Formula & System & Method & Remark & Average reaction energy per adsorbate (uncoated surface and gas as reference, negative = favourable) [eV] & Area-normalised energy of reaction between the uncoated substrate and the vapour (negative when exothermic) [eV/nm²] & Bare-substrate work function [eV] \\
\hline
(111) face of bare silver & ordered monolayer of the phosphonic acid C12H27O3P (R-PO(OH)2 → RPO3H* + ½ H2, R = dodecyl), 3.97 molecules/nm², 2 per cell & rev-vdW-DF2 & not checked against measurements & -1.99 & -7.9 & 4.80 \\
(0001) face of bare cobalt & ordered monolayer of the amine C12H27N (R-NH2 → RNH2*, R = dodecyl), 3.81 molecules/nm², 1 per cell & rev-vdW-DF2 & not checked against measurements & -1.73 & -6.6 & 5.22 \\